DFT results

a parallel bilayer of WS2 in AbA AbA stacking, under a vertical pressure of 2 GPa, sites lettered from the bottom, anions in capitals by HSE06-D3(BJ) on r2SCAN+rVV10 geometries (remark: not checked against measurements; sensitive to the layer spacing, which this method didn't relax) => energy (enthalpy) relative to AbA BcB stacking 184.28 meV per unit cell